Relaxed structures from a DFT study of Ti(NMe2)4 adsorbed on bare θ-TaN(0001), ending in Ta

They can include metastable forms and reference structures, such as a clean host or a free molecule. Learned potentials proposed many of the starting structures, and made any amorphous part.

A slab (C8H24N40Ta48Ti), relaxed in r2SCAN+rVV10 with the first 36 atoms held:
121
Lattice="10.1499 0 0 -5.0749 8.79 0 0 0 33" pbc="T T F"
Ta 0 0 5
Ta 5.075 0 5
Ta 2.537 1.465 5
Ta 7.612 1.465 5
Ta 0 2.93 5
Ta 5.075 2.93 5
Ta -2.537 4.395 5
Ta 2.537 4.395 5
Ta 0 5.86 5
Ta 5.075 5.86 5
Ta -2.537 7.325 5
Ta 2.537 7.325 5
N 3.383 0 6.44
N 8.458 0 6.44
N 0.846 1.465 6.44
N 5.921 1.465 6.44
N -1.692 2.93 6.44
N 3.383 2.93 6.44
N 0.846 4.395 6.44
N 5.921 4.395 6.44
N -1.692 5.86 6.44
N 3.383 5.86 6.44
N -4.229 7.325 6.44
N 0.846 7.325 6.44
Ta 0 0 7.88
Ta 5.075 0 7.88
Ta 2.537 1.465 7.88
Ta 7.612 1.465 7.88
Ta 0 2.93 7.88
Ta 5.075 2.93 7.88
Ta -2.537 4.395 7.88
Ta 2.537 4.395 7.88
Ta 0 5.86 7.88
Ta 5.075 5.86 7.88
Ta -2.537 7.325 7.88
Ta 2.537 7.325 7.88
N 8.459 0.001 9.318
N 0.845 1.463 9.318
N 5.92 1.465 9.32
N 3.384 2.929 9.32
N 8.456 2.932 9.322
N 0.846 4.396 9.318
N 5.922 4.397 9.326
N -1.697 5.859 9.326
N 3.386 5.859 9.322
N 0.844 7.324 9.318
N 5.922 7.32 9.326
N -1.694 8.786 9.322
Ta 2.536 1.46 10.762
Ta 7.61 1.47 10.763
Ta -0.002 2.934 10.76
Ta 5.078 2.935 10.767
Ta 2.543 4.395 10.763
Ta 7.609 4.397 10.785
Ta -0.006 5.86 10.764
Ta 5.078 5.858 10.785
Ta -2.54 7.32 10.783
Ta 2.542 7.325 10.76
Ta -5.072 8.785 10.764
Ta -0.004 8.786 10.762
N 3.385 0.003 12.187
N 8.457 0.01 12.161
N 0.839 1.469 12.16
N 5.913 1.458 12.166
N -1.687 2.924 12.189
N 3.381 2.92 12.166
N 0.856 4.399 12.161
N 5.921 4.396 12.211
N -1.699 5.856 12.208
N 3.375 5.861 12.189
N 0.852 7.321 12.16
N 5.921 7.316 12.208
Ta 5.09 0.019 13.64
Ta 10.119 0.044 13.618
Ta 7.628 1.434 13.646
Ta 2.546 1.488 13.64
Ta 0.032 2.91 13.627
Ta 5.045 2.878 13.619
Ta 2.503 4.392 13.646
Ta 0.054 5.856 13.617
Ta 2.504 7.343 13.627
Ta -2.513 4.377 13.733
Ta 5.046 5.872 13.733
Ta -2.538 7.324 13.723
H 2.623 0.981 16.009
H 7.725 1.916 15.963
N 7.777 4.042 15.975
H 2.874 4.707 15.961
N 4.686 5.82 15.974
N -2.354 7.651 15.959
H -0.471 8.629 16.019
H 1.041 0.162 16.116
H 6.121 2.698 16.127
H 4.357 3.712 16.119
H -0.386 6.851 16.13
Ti 6.755 5.841 16.189
H -0.455 3.194 16.306
H 2.99 7.053 16.307
C 2.084 0.091 16.421
C 7.172 2.785 16.405
C 3.904 4.664 16.401
H -0.489 4.956 16.357
C -0.972 7.718 16.43
H 4.532 7.906 16.365
C -1.057 4.068 16.624
C 4.048 6.969 16.627
H 2.129 0.209 17.512
H 7.261 2.635 17.491
H 3.731 4.662 17.486
H -0.901 7.817 17.522
H -1.164 4.028 17.718
H 4.064 6.851 17.72
H 5.751 4.091 18.111
N -3.348 5.929 18.169
C 6.159 4.807 18.825
H -2.352 7.681 18.781
C -2.852 6.812 19.195
H 6.862 4.258 19.473
H 5.326 5.136 19.468
H -3.667 7.175 19.843
H -2.133 6.298 19.856

A slab (C8H24N40Ta48Ti), relaxed in r2SCAN+rVV10 with the first 36 atoms held:
121
Lattice="10.1499 0 0 -5.0749 8.79 0 0 0 33" pbc="T T F"
Ta 0 0 5
Ta 5.075 0 5
Ta 2.537 1.465 5
Ta 7.612 1.465 5
Ta 0 2.93 5
Ta 5.075 2.93 5
Ta -2.537 4.395 5
Ta 2.537 4.395 5
Ta 0 5.86 5
Ta 5.075 5.86 5
Ta -2.537 7.325 5
Ta 2.537 7.325 5
N 3.383 0 6.44
N 8.458 0 6.44
N 0.846 1.465 6.44
N 5.921 1.465 6.44
N -1.692 2.93 6.44
N 3.383 2.93 6.44
N 0.846 4.395 6.44
N 5.921 4.395 6.44
N -1.692 5.86 6.44
N 3.383 5.86 6.44
N -4.229 7.325 6.44
N 0.846 7.325 6.44
Ta 0 0 7.88
Ta 5.075 0 7.88
Ta 2.537 1.465 7.88
Ta 7.612 1.465 7.88
Ta 0 2.93 7.88
Ta 5.075 2.93 7.88
Ta -2.537 4.395 7.88
Ta 2.537 4.395 7.88
Ta 0 5.86 7.88
Ta 5.075 5.86 7.88
Ta -2.537 7.325 7.88
Ta 2.537 7.325 7.88
N 8.457 0 9.319
N 0.843 1.467 9.322
N 5.921 1.463 9.319
N -1.691 2.933 9.326
N 3.382 2.93 9.318
N 0.84 4.394 9.326
N 5.924 4.394 9.322
N -1.69 5.856 9.326
N 3.383 5.858 9.318
N -4.228 7.325 9.319
N 0.843 7.321 9.322
N -1.692 8.788 9.319
Ta -0.002 0.005 10.762
Ta 2.534 1.468 10.761
Ta 7.615 1.469 10.766
Ta -0.003 2.933 10.784
Ta 5.079 2.929 10.76
Ta -2.535 4.395 10.785
Ta 2.532 4.394 10.763
Ta -0.003 5.856 10.784
Ta 5.08 5.859 10.762
Ta -2.534 7.319 10.766
Ta 2.535 7.321 10.76
Ta -0.002 8.784 10.763
N 3.375 0.004 12.165
N 0.849 1.461 12.188
N 5.919 1.452 12.164
N -1.693 2.934 12.21
N 3.39 2.932 12.158
N 0.837 4.396 12.207
N 5.911 4.393 12.189
N -1.691 5.854 12.211
N 3.392 5.854 12.161
N -4.231 7.333 12.164
N 0.849 7.328 12.188
N 3.377 8.784 12.161
Ta 5.089 0.025 13.648
Ta 2.555 1.448 13.634
Ta 7.581 1.414 13.62
Ta 5.036 2.915 13.63
Ta 2.587 4.393 13.617
Ta 5.04 5.866 13.641
Ta 2.567 7.342 13.629
Ta -2.569 7.372 13.619
Ta -5.06 8.765 13.641
Ta 0.007 2.928 13.727
Ta 7.579 4.387 13.735
Ta 0.019 5.872 13.729
H 0.112 8.339 15.918
H 0.094 0.469 15.962
N 0.167 2.592 15.972
N 7.219 4.414 15.972
H 5.424 5.546 16.036
N 0.15 6.213 15.968
H 8.645 1.27 16.075
H 2.059 1.641 16.093
H -1.503 7.567 16.094
H 2.117 3.41 16.213
Ti -0.867 4.404 16.191
H -3.239 6.517 16.188
H 7.061 2.318 16.314
H 5.522 3.18 16.296
H 2.038 5.309 16.349
H 2.064 7.071 16.293
C -0.464 1.344 16.388
C -0.451 7.479 16.371
C 1.533 2.537 16.495
C 6.458 5.563 16.458
C 6.584 3.251 16.603
C 1.467 6.195 16.615
H -0.428 1.186 17.475
H 6.322 5.528 17.548
H -0.36 7.655 17.452
H 1.557 2.439 17.589
H 6.613 3.342 17.699
H 1.362 6.239 17.709
H -1.786 6.233 18.14
N -0.842 4.338 18.175
H -0.007 2.497 18.768
C -1.403 5.495 18.844
C -0.429 3.402 19.192
H -2.239 5.213 19.505
H -0.655 6 19.478
H -1.276 3.106 19.833
H 0.33 3.842 19.86

A slab (C8H24N40Ta48Ti), relaxed in r2SCAN+rVV10 with the first 36 atoms held:
121
Lattice="10.1499 0 0 -5.0749 8.79 0 0 0 33" pbc="T T F"
Ta 0 0 5
Ta 5.075 0 5
Ta 2.537 1.465 5
Ta 7.612 1.465 5
Ta 0 2.93 5
Ta 5.075 2.93 5
Ta -2.537 4.395 5
Ta 2.537 4.395 5
Ta 0 5.86 5
Ta 5.075 5.86 5
Ta -2.537 7.325 5
Ta 2.537 7.325 5
N 3.383 0 6.44
N 8.458 0 6.44
N 0.846 1.465 6.44
N 5.921 1.465 6.44
N -1.692 2.93 6.44
N 3.383 2.93 6.44
N 0.846 4.395 6.44
N 5.921 4.395 6.44
N -1.692 5.86 6.44
N 3.383 5.86 6.44
N -4.229 7.325 6.44
N 0.846 7.325 6.44
Ta 0 0 7.88
Ta 5.075 0 7.88
Ta 2.537 1.465 7.88
Ta 7.612 1.465 7.88
Ta 0 2.93 7.88
Ta 5.075 2.93 7.88
Ta -2.537 4.395 7.88
Ta 2.537 4.395 7.88
Ta 0 5.86 7.88
Ta 5.075 5.86 7.88
Ta -2.537 7.325 7.88
Ta 2.537 7.325 7.88
N 8.456 0.005 9.324
N 0.842 1.468 9.326
N 5.926 1.465 9.324
N -1.691 2.929 9.334
N 3.381 2.93 9.318
N 0.843 4.389 9.326
N 5.925 4.394 9.321
N -1.693 5.854 9.321
N 3.382 5.858 9.317
N -4.23 7.326 9.319
N 0.845 7.324 9.315
N -1.692 8.789 9.319
Ta 10.145 0.007 10.769
Ta 2.534 1.467 10.763
Ta 7.615 1.468 10.792
Ta -0.006 2.928 10.793
Ta 5.08 2.93 10.76
Ta -2.534 4.391 10.786
Ta 2.534 4.392 10.761
Ta -0.003 5.855 10.761
Ta 5.078 5.86 10.758
Ta -2.539 7.32 10.759
Ta 2.534 7.327 10.755
Ta 0.004 8.789 10.76
N 0.843 1.461 12.204
N 5.923 1.465 12.186
N 3.387 2.928 12.171
N 0.84 4.395 12.2
N 5.916 4.4 12.171
N -1.695 5.868 12.179
N 3.384 5.862 12.164
N 0.845 7.325 12.165
N 5.913 7.333 12.171
N -1.684 8.771 12.157
N 3.377 8.788 12.186
N -1.691 2.928 12.256
Ta 2.599 1.383 13.612
Ta 5.062 2.918 13.609
Ta 2.576 4.416 13.632
Ta -0.017 5.89 13.623
Ta 5.034 5.875 13.625
Ta -2.542 7.343 13.635
Ta 2.549 7.321 13.602
Ta 0.009 8.763 13.634
Ta 5.085 8.764 13.637
Ta 7.544 4.458 13.732
Ta 7.592 1.449 13.773
Ta -0.009 2.949 13.768
H 1.822 2.829 14.444
C 0.831 4.529 15.346
H 1.916 4.595 15.689
H 0.398 5.493 15.742
N 0.237 3.332 15.938
N 7.19 4.763 15.946
H 9.68 0.42 16.097
N 7.698 1.204 16.065
H 5.417 3.601 16.141
Ti -1.768 3.131 16.234
H -2.959 6.873 16.196
H 0.974 8.678 16.235
H 5.164 5.347 16.26
H 2.074 2.355 16.378
H -1.382 6.106 16.441
H 3.329 8.023 16.427
C 5.862 4.529 16.517
C 8.707 0.276 16.593
H 5.658 1.583 16.56
C -2.45 5.976 16.602
C 6.424 0.821 16.695
C 1.136 2.636 16.871
H 0.662 1.731 17.241
H 5.911 4.477 17.615
H 8.858 0.429 17.674
H 1.369 3.278 17.724
H -2.651 5.945 17.68
H 6.562 0.62 17.765
H -0.059 4.824 18.127
N -1.631 3.419 18.192
H 6.784 2.338 18.716
C -0.71 4.324 18.845
C 7.586 2.914 19.177
H -1.246 5.109 19.402
H -0.072 3.802 19.577
H 7.116 3.733 19.745
H 8.083 2.264 19.916

A slab (C8H24N40Ta48Ti), relaxed in r2SCAN+rVV10 with the first 36 atoms held:
121
Lattice="10.1499 0 0 -5.0749 8.79 0 0 0 33" pbc="T T F"
Ta 0 0 5
Ta 5.075 0 5
Ta 2.537 1.465 5
Ta 7.612 1.465 5
Ta 0 2.93 5
Ta 5.075 2.93 5
Ta -2.537 4.395 5
Ta 2.537 4.395 5
Ta 0 5.86 5
Ta 5.075 5.86 5
Ta -2.537 7.325 5
Ta 2.537 7.325 5
N 3.383 0 6.44
N 8.458 0 6.44
N 0.846 1.465 6.44
N 5.921 1.465 6.44
N -1.692 2.93 6.44
N 3.383 2.93 6.44
N 0.846 4.395 6.44
N 5.921 4.395 6.44
N -1.692 5.86 6.44
N 3.383 5.86 6.44
N -4.229 7.325 6.44
N 0.846 7.325 6.44
Ta 0 0 7.88
Ta 5.075 0 7.88
Ta 2.537 1.465 7.88
Ta 7.612 1.465 7.88
Ta 0 2.93 7.88
Ta 5.075 2.93 7.88
Ta -2.537 4.395 7.88
Ta 2.537 4.395 7.88
Ta 0 5.86 7.88
Ta 5.075 5.86 7.88
Ta -2.537 7.325 7.88
Ta 2.537 7.325 7.88
N 8.457 0.001 9.321
N 0.843 1.467 9.322
N 5.921 1.466 9.324
N -1.69 2.93 9.328
N 3.383 2.93 9.319
N 0.84 4.394 9.327
N 5.923 4.393 9.324
N -1.689 5.855 9.326
N 3.383 5.861 9.319
N -4.229 7.324 9.319
N 0.844 7.32 9.322
N -1.692 8.788 9.317
Ta -0.003 0.003 10.762
Ta 2.535 1.468 10.757
Ta 7.613 1.465 10.774
Ta -0.002 2.933 10.784
Ta 5.074 2.929 10.768
Ta -2.533 4.392 10.777
Ta 2.533 4.397 10.764
Ta -0.002 5.853 10.784
Ta 5.079 5.86 10.763
Ta -2.535 7.32 10.762
Ta 2.536 7.323 10.762
Ta -0.001 8.787 10.76
N 8.454 -0.001 12.178
N 0.852 1.457 12.184
N 5.921 1.463 12.181
N -1.681 2.924 12.218
N 3.368 2.933 12.159
N 0.845 4.398 12.211
N 5.918 4.396 12.192
N -1.688 5.859 12.202
N 3.389 5.867 12.168
N -4.229 7.334 12.171
N 0.844 7.32 12.189
N -1.698 8.788 12.155
Ta 2.57 1.435 13.611
Ta 2.58 4.413 13.614
Ta 5.042 5.881 13.641
Ta -2.564 7.335 13.624
Ta 2.529 7.354 13.63
Ta -5.061 8.767 13.634
Ta 0.002 8.766 13.614
Ta 7.607 1.445 13.668
Ta 0.095 2.855 13.73
Ta 5.066 2.949 13.667
Ta 7.563 4.391 13.688
Ta 0.021 5.928 13.751
H -0.831 4.356 14.429
H 4.227 1.426 14.671
C 6.632 2.917 15.192
H 7.091 1.947 15.624
N 7.186 4.055 15.867
N 0.247 2.629 16.009
H 5.317 5.042 16.038
N -0.144 6.126 16.105
H -2.069 7.045 16.124
H 0.229 0.517 16.221
H 2.085 3.684 16.211
Ti -0.962 4.245 16.299
H 1.562 7.354 16.307
H 8.793 1.283 16.41
H 2.212 1.933 16.377
H -0.716 8.145 16.438
C -0.297 1.409 16.618
C 1.575 2.804 16.607
C 6.226 4.848 16.637
H 1.877 5.637 16.568
C -1.089 7.127 16.617
C 1.148 6.426 16.739
H 6.661 5.797 16.941
H 5.9 4.299 17.526
H -0.144 1.421 17.706
H 1.505 2.884 17.702
H -1.251 7.002 17.7
H 1.031 6.595 17.818
H 7.287 2.668 18.038
N -1.224 3.984 18.211
C 7.927 3.114 18.799
H 0.517 5.003 18.82
C -0.32 4.45 19.241
H 8.399 2.295 19.362
H 7.286 3.659 19.509
H 0.097 3.609 19.817
H -0.831 5.108 19.962

A slab (C8H24N40Ta48Ti), relaxed in r2SCAN+rVV10 with the first 36 atoms held:
121
Lattice="10.1499 0 0 -5.0749 8.79 0 0 0 33" pbc="T T F"
Ta 0 0 5
Ta 5.075 0 5
Ta 2.537 1.465 5
Ta 7.612 1.465 5
Ta 0 2.93 5
Ta 5.075 2.93 5
Ta -2.537 4.395 5
Ta 2.537 4.395 5
Ta 0 5.86 5
Ta 5.075 5.86 5
Ta -2.537 7.325 5
Ta 2.537 7.325 5
N 3.383 0 6.44
N 8.458 0 6.44
N 0.846 1.465 6.44
N 5.921 1.465 6.44
N -1.692 2.93 6.44
N 3.383 2.93 6.44
N 0.846 4.395 6.44
N 5.921 4.395 6.44
N -1.692 5.86 6.44
N 3.383 5.86 6.44
N -4.229 7.325 6.44
N 0.846 7.325 6.44
Ta 0 0 7.88
Ta 5.075 0 7.88
Ta 2.537 1.465 7.88
Ta 7.612 1.465 7.88
Ta 0 2.93 7.88
Ta 5.075 2.93 7.88
Ta -2.537 4.395 7.88
Ta 2.537 4.395 7.88
Ta 0 5.86 7.88
Ta 5.075 5.86 7.88
Ta -2.537 7.325 7.88
Ta 2.537 7.325 7.88
N 3.384 0 9.32
N 8.458 0.002 9.321
N 0.844 1.466 9.319
N 5.922 1.468 9.325
N 3.389 2.929 9.321
N 8.454 2.928 9.328
N 0.843 4.393 9.319
N 5.923 4.391 9.328
N -1.695 5.856 9.323
N 3.386 5.86 9.317
N 0.844 7.325 9.318
N 5.92 7.323 9.32
Ta -0.003 0.004 10.764
Ta 5.077 0.003 10.765
Ta 2.542 1.467 10.761
Ta 7.611 1.466 10.782
Ta -0.006 2.927 10.769
Ta 5.081 2.929 10.787
Ta 2.541 4.393 10.755
Ta 7.609 4.391 10.786
Ta -0.004 5.858 10.76
Ta 5.078 5.854 10.769
Ta -2.54 7.323 10.763
Ta 2.535 7.328 10.758
N 3.38 0 12.163
N 0.851 1.473 12.177
N 5.92 1.464 12.214
N 3.384 2.931 12.184
N 8.448 2.923 12.216
N 0.848 4.388 12.164
N 5.925 4.386 12.219
N -1.697 5.866 12.186
N 3.381 5.866 12.155
N 0.838 7.311 12.166
N 5.91 7.331 12.175
N 3.387 8.777 12.178
Ta 2.516 1.497 13.628
Ta 0.027 2.952 13.65
Ta 2.542 4.407 13.604
Ta 0.005 5.847 13.628
Ta 5.07 5.901 13.639
Ta 2.549 7.274 13.623
Ta -2.557 7.357 13.629
Ta -5.051 8.783 13.641
Ta -0.029 8.759 13.612
Ta 7.602 1.395 13.712
Ta -2.517 4.394 13.741
Ta 5.058 2.93 13.755
H -0.863 7.314 14.672
C -0.784 4.417 15.382
H -0.195 5.306 15.747
H -0.19 3.545 15.779
N 7.746 0.951 15.923
N -2.136 4.467 15.922
N 4.88 3.117 16.053
H 5.055 5.239 16.11
H 2.299 7.653 16.124
H 0.842 8.676 16.12
H 4.539 8.748 16.136
H 2.964 2.239 16.228
Ti 6.895 2.797 16.206
H -2.249 6.566 16.245
H -0.47 1.715 16.38
H 3.418 4.62 16.378
C 9.065 0.834 16.548
H 4.302 1.118 16.511
C 1.883 8.633 16.452
C 4.483 4.426 16.578
C 3.973 2.142 16.674
C -2.367 5.62 16.795
H 6.772 5.595 17.195
H 8.969 0.668 17.629
H -1.663 5.618 17.633
H 1.903 8.619 17.552
H 4.649 4.483 17.666
H 3.87 2.332 17.75
H -0.983 3.619 18.104
N 7.233 2.783 18.157
H 5.537 1.623 18.64
C -1.71 3.229 18.817
C 6.391 2.103 19.118
H -1.225 2.403 19.362
H -1.914 4.017 19.56
H 6.947 1.32 19.659
H 6 2.795 19.882

A slab (C8H24N40Ta48Ti), relaxed in rev-vdW-DF2 with the first 36 atoms held:
121
Lattice="10.1844 0 0 -5.0922 8.8199 0 0 0 33.1122" pbc="T T F"
Ta 0 0 5.017
Ta 5.092 0 5.017
Ta 2.546 1.47 5.017
Ta 7.638 1.47 5.017
Ta 0 2.94 5.017
Ta 5.092 2.94 5.017
Ta -2.546 4.41 5.017
Ta 2.546 4.41 5.017
Ta 0 5.88 5.017
Ta 5.092 5.88 5.017
Ta -2.546 7.35 5.017
Ta 2.546 7.35 5.017
N 3.394 0 6.462
N 8.487 0 6.462
N 0.849 1.47 6.462
N 5.941 1.47 6.462
N -1.698 2.94 6.462
N 3.395 2.94 6.462
N 0.849 4.41 6.462
N 5.941 4.41 6.462
N -1.698 5.88 6.462
N 3.394 5.88 6.462
N -4.243 7.35 6.462
N 0.849 7.35 6.462
Ta 0 0 7.907
Ta 5.092 0 7.907
Ta 2.546 1.47 7.907
Ta 7.638 1.47 7.907
Ta 0 2.94 7.907
Ta 5.092 2.94 7.907
Ta -2.546 4.41 7.907
Ta 2.546 4.41 7.907
Ta 0 5.88 7.907
Ta 5.092 5.88 7.907
Ta -2.546 7.35 7.907
Ta 2.546 7.35 7.907
N 8.488 0.001 9.351
N 0.848 1.468 9.351
N 5.94 1.471 9.352
N -1.7 2.943 9.354
N 3.396 2.939 9.351
N 0.849 4.411 9.351
N 5.943 4.413 9.358
N -1.703 5.879 9.358
N 3.398 5.879 9.354
N -4.241 7.345 9.358
N 0.847 7.349 9.351
N -1.699 8.816 9.354
Ta 2.545 1.465 10.797
Ta 7.636 1.476 10.799
Ta -0.002 2.944 10.796
Ta 5.095 2.946 10.804
Ta -2.549 4.413 10.822
Ta 2.552 4.411 10.798
Ta -0.006 5.88 10.801
Ta 5.096 5.879 10.822
Ta -2.548 7.346 10.82
Ta 2.551 7.35 10.797
Ta -5.088 8.815 10.801
Ta -0.003 8.816 10.798
N 3.397 0.003 12.229
N 8.486 0.01 12.201
N 0.842 1.474 12.199
N 5.934 1.464 12.205
N -1.693 2.935 12.229
N 3.393 2.93 12.204
N 0.859 4.414 12.2
N 3.388 5.881 12.23
N 0.855 7.346 12.201
N 5.943 4.414 12.255
N -1.706 5.878 12.251
N 5.943 7.341 12.251
Ta 5.108 0.025 13.679
Ta 10.154 0.042 13.66
Ta 7.658 1.438 13.684
Ta 2.558 1.497 13.677
Ta 0.03 2.915 13.669
Ta 5.066 2.891 13.661
Ta 2.508 4.408 13.682
Ta 0.052 5.878 13.66
Ta 2.511 7.362 13.671
Ta -2.522 4.395 13.779
Ta 5.068 5.89 13.779
Ta -2.545 7.352 13.771
H 7.791 1.933 16.032
N 7.832 4.067 16.024
H 2.899 4.692 16.019
N 4.703 5.836 16.024
N -2.374 7.682 16.022
H 2.593 0.992 16.061
H -0.495 8.686 16.078
H 1.011 0.149 16.155
H 6.178 2.711 16.208
H 4.407 3.713 16.16
H -0.39 6.9 16.208
H -0.415 3.231 16.34
Ti 6.78 5.858 16.254
H -0.459 5.005 16.359
H 2.982 7.05 16.356
H 4.522 7.932 16.409
C 2.06 0.09 16.475
C 7.238 2.808 16.481
C 3.94 4.665 16.457
C -0.991 7.768 16.503
C -1.023 4.113 16.655
C 4.049 6.981 16.678
H 2.091 0.214 17.576
H 7.344 2.672 17.575
H 3.776 4.655 17.553
H -0.927 7.881 17.603
H -1.112 4.091 17.76
H 4.068 6.866 17.781
H 5.767 4.043 18.24
N -3.382 5.905 18.25
H -2.403 7.693 18.826
C 6.176 4.785 18.937
C -2.888 6.815 19.26
H 6.898 4.258 19.596
H 5.341 5.124 19.588
H -2.149 6.319 19.926
H -3.709 7.177 19.916

A slab (C8H24N40Ta48Ti), relaxed in vdW-DF2 with the first 36 atoms held:
121
Lattice="10.427 0 0 -5.2135 9.03 0 0 0 33.9009" pbc="T T F"
Ta 0 0 5.136
Ta 5.214 0 5.136
Ta 2.606 1.505 5.136
Ta 7.82 1.505 5.136
Ta 0 3.01 5.136
Ta 5.214 3.01 5.136
Ta -2.606 4.515 5.136
Ta 2.606 4.515 5.136
Ta 0 6.02 5.136
Ta 5.213 6.02 5.136
Ta -2.606 7.525 5.136
Ta 2.606 7.525 5.136
N 3.475 0 6.616
N 8.689 0 6.616
N 0.869 1.505 6.616
N 6.083 1.505 6.616
N -1.738 3.01 6.616
N 3.475 3.01 6.616
N 0.869 4.515 6.616
N 6.083 4.515 6.616
N -1.738 6.02 6.616
N 3.475 6.02 6.616
N -4.345 7.525 6.616
N 0.869 7.525 6.616
Ta 0 0 8.095
Ta 5.214 0 8.095
Ta 2.606 1.505 8.095
Ta 7.82 1.505 8.095
Ta 0 3.01 8.095
Ta 5.214 3.01 8.095
Ta -2.606 4.515 8.095
Ta 2.606 4.515 8.095
Ta 0 6.02 8.095
Ta 5.213 6.02 8.095
Ta -2.606 7.525 8.095
Ta 2.606 7.525 8.095
N 8.691 -0.001 9.57
N 0.868 1.502 9.57
N 6.082 1.506 9.57
N -1.741 3.014 9.576
N 3.477 3.01 9.571
N 0.867 4.516 9.57
N 6.085 4.52 9.584
N -1.745 6.019 9.584
N 3.48 6.019 9.576
N -4.342 7.518 9.584
N 0.867 7.523 9.57
N -1.741 9.025 9.576
Ta 2.605 1.499 11.051
Ta 7.818 1.512 11.051
Ta -0.004 3.015 11.051
Ta 5.218 3.017 11.059
Ta 2.613 4.516 11.052
Ta 7.816 4.521 11.094
Ta -0.009 6.02 11.059
Ta 5.22 6.019 11.094
Ta -2.611 7.518 11.093
Ta 2.613 7.524 11.051
Ta -5.209 9.022 11.059
Ta -0.005 9.025 11.05
N 3.477 0.003 12.513
N 8.687 0.01 12.474
N 0.86 1.508 12.475
N 6.073 1.499 12.475
N -1.734 3.004 12.514
N 3.475 2.999 12.476
N 0.878 4.518 12.475
N 3.469 6.021 12.513
N 0.876 7.519 12.474
N 6.085 4.521 12.552
N -1.75 6.018 12.552
N 6.087 7.513 12.552
Ta 5.234 0.037 13.989
Ta 10.398 0.044 13.988
Ta 2.629 1.54 13.99
Ta 7.844 1.461 13.994
Ta 0.029 2.97 13.991
Ta 5.186 2.965 13.985
Ta 2.557 4.514 13.994
Ta 0.053 6.014 13.988
Ta 2.557 7.531 13.989
Ta -2.582 4.488 14.166
Ta 5.177 6.032 14.166
Ta -2.595 7.543 14.162
N 8 4.179 16.489
N 4.832 6.037 16.488
N -2.429 7.806 16.526
H 7.858 2.046 16.604
H 3.036 4.88 16.613
H 1.11 0.106 16.719
H 2.682 0.902 16.733
H 6.304 2.879 16.749
H -0.453 6.983 16.695
H -0.518 8.744 16.729
H 4.517 3.927 16.772
H -0.489 5.053 16.805
Ti 6.934 5.99 16.757
H 4.66 8.159 16.782
H -0.519 3.298 16.906
H 3.139 7.283 16.901
C 7.357 2.94 17.018
C 4.059 4.879 17.029
C 2.132 0.008 17.07
C -1.083 4.213 17.148
C 4.214 7.236 17.138
C -1.031 7.826 17.059
H 7.456 2.877 18.107
H 3.954 4.949 18.117
H 2.128 0.021 18.165
H -1.194 4.273 18.239
H 4.326 7.181 18.229
H -1.009 7.815 18.155
N 6.898 5.927 18.801
H 5.813 4.083 18.866
H -2.487 7.693 19.39
C 6.248 4.821 19.532
C -2.991 6.837 19.823
H 6.969 4.3 20.183
H 5.444 5.197 20.186
H -2.268 6.319 20.476
H -3.792 7.218 20.478

A slab (C8H24N40Ta48Ti), relaxed in rev-vdW-DF2 with the first 36 atoms held:
121
Lattice="10.1844 0 0 -5.0922 8.8199 0 0 0 33.1122" pbc="T T F"
Ta 0 0 5.017
Ta 5.092 0 5.017
Ta 2.546 1.47 5.017
Ta 7.638 1.47 5.017
Ta 0 2.94 5.017
Ta 5.092 2.94 5.017
Ta -2.546 4.41 5.017
Ta 2.546 4.41 5.017
Ta 0 5.88 5.017
Ta 5.092 5.88 5.017
Ta -2.546 7.35 5.017
Ta 2.546 7.35 5.017
N 3.394 0 6.462
N 8.487 0 6.462
N 0.849 1.47 6.462
N 5.941 1.47 6.462
N -1.698 2.94 6.462
N 3.395 2.94 6.462
N 0.849 4.41 6.462
N 5.941 4.41 6.462
N -1.698 5.88 6.462
N 3.394 5.88 6.462
N -4.243 7.35 6.462
N 0.849 7.35 6.462
Ta 0 0 7.907
Ta 5.092 0 7.907
Ta 2.546 1.47 7.907
Ta 7.638 1.47 7.907
Ta 0 2.94 7.907
Ta 5.092 2.94 7.907
Ta -2.546 4.41 7.907
Ta 2.546 4.41 7.907
Ta 0 5.88 7.907
Ta 5.092 5.88 7.907
Ta -2.546 7.35 7.907
Ta 2.546 7.35 7.907
N -1.697 8.818 9.349
N 8.486 0.001 9.353
N 0.846 1.472 9.353
N 5.942 1.471 9.356
N -1.695 2.941 9.36
N 3.395 2.941 9.35
N 0.843 4.41 9.358
N 5.943 4.408 9.356
N -1.695 5.875 9.357
N 3.395 5.881 9.351
N -4.244 7.349 9.351
N 0.846 7.346 9.353
Ta -0.002 0.003 10.799
Ta 2.544 1.474 10.793
Ta 7.639 1.47 10.81
Ta -0.001 2.943 10.819
Ta 5.091 2.94 10.804
Ta -2.541 4.407 10.813
Ta 2.541 4.413 10.8
Ta -0.002 5.874 10.819
Ta 5.097 5.88 10.8
Ta -2.544 7.345 10.799
Ta 2.544 7.349 10.799
Ta 0 8.818 10.797
N 8.482 0.001 12.217
N 0.856 1.463 12.226
N 5.942 1.47 12.223
N 3.379 2.944 12.197
N 5.94 4.41 12.234
N -1.691 5.879 12.242
N 3.4 5.887 12.206
N 0.847 7.344 12.231
N -4.243 7.359 12.21
N -1.704 8.818 12.194
N -1.682 2.935 12.258
N 0.847 4.413 12.25
Ta 2.581 1.44 13.654
Ta 7.634 1.45 13.709
Ta 5.083 2.959 13.711
Ta 2.588 4.43 13.655
Ta 7.6 4.403 13.729
Ta 5.058 5.897 13.684
Ta -2.573 7.361 13.665
Ta 2.538 7.378 13.672
Ta 0.003 8.803 13.659
Ta 5.106 8.794 13.676
Ta 0.092 2.868 13.771
Ta 0.02 5.942 13.792
H -0.831 4.371 14.489
H 4.242 1.432 14.735
C 6.643 2.935 15.243
H 7.089 1.954 15.681
N 7.204 4.079 15.913
N 0.243 2.619 16.053
H 5.331 5.082 16.073
H 0.225 0.493 16.231
N -0.132 6.14 16.151
H -2.051 7.09 16.184
H 2.094 3.67 16.273
H 1.594 7.359 16.35
H 8.809 1.264 16.42
H 2.216 1.903 16.409
Ti -0.97 4.251 16.355
H -0.67 8.18 16.475
C -0.308 1.388 16.641
H 1.903 5.623 16.569
C 1.576 2.779 16.656
C 6.245 4.883 16.681
C -1.058 7.161 16.669
C 1.177 6.418 16.773
H 6.687 5.84 16.983
H 5.909 4.335 17.578
H -0.162 1.379 17.738
H 1.506 2.839 17.762
H -1.208 7.047 17.764
H 1.08 6.566 17.866
H 7.3 2.649 18.078
N -1.242 3.974 18.275
C 7.939 3.095 18.852
H 0.48 5.034 18.91
C -0.354 4.451 19.32
H 8.413 2.266 19.417
H 7.287 3.636 19.568
H 0.081 3.608 19.897
H -0.891 5.093 20.048
